Calculations on TaCrPt6 (space group P-6m2) with r²SCAN (remark: doubtful: two programs disagree under PBEsol) yield a formation energy of -0.52 eV/atom.
Calculations on H6Rb3Re (space group Fm-3m, No. 225) with PET-OMat-S (machine-learned potential) yield a formation energy of -0.05 eV/atom.